Cu4 O5 Pt1 (P2/m) / r2SCAN / density 7.85 g/cm³ / energy above competing phases 11 meV/atom / cohesive energy 4.26 eV/atom
Li3 O3 Tl1 (P-31m) / HSE06 / magnetic moment 0.0 μB per atom
zirconium carbosulfide (R-3m) / r2SCAN / formation energy -1.5 eV per atom
RbCuHgF6 (F-43m) / HSE06 / magnetic moment 0.0 μB per atom
Cs2Au3S2F (R-3m) / PBE / magnetic moment 0.0 μB per atom
Ga1 Ge1 Mn2 Sr1 (I4mm) / r2SCAN / formation energy -0.4 eV per atom
Ho5O5Br3Cl2 (P4/n) / r²SCAN+rVV10 / shear modulus 17 GPa / Young's modulus 45 GPa
KZnP (P63/mmc), gap: HSE06, wavelength: 589, thickness: 500 / r2SCAN / calculated Kane energy of the transition across the least direct gap 6.16 eV